| Formula | Theory | DOS(EF) [per eV per atom] |
|---|---|---|
| antiperovskite Sr3SnO | r2SCAN+rVV10 | 0.003 |